DFT results

Crystal & Case & Method & Remark & Mean energy of the second-lowest Zr d level in the conduction band (above the valence band edge) [eV] & Bottom of the second-lowest Zr d level in the conduction band (above the valence band edge) [eV] & Top of the second-lowest Zr d level in the conduction band (above the valence band edge) [eV] & Filling of the second-lowest Zr d level in the conduction band [%] & Share on Zr of the second-lowest Zr d level in the conduction band [%] \\
\hline
InGaZnO$_4$ (space group R3m) with 6.25% Zr substitution on the In sublattice (7.7×10²⁰ cm⁻³) & crystal with Ga and Zn in separate layers, periodic array of neutral dopants, at the undoped r2SCAN lattice, no spin-orbit coupling & LAK on r2SCAN geometries & not checked against measurements & 5.06 & 4.82 & 5.37 & 0.0 & 62 \\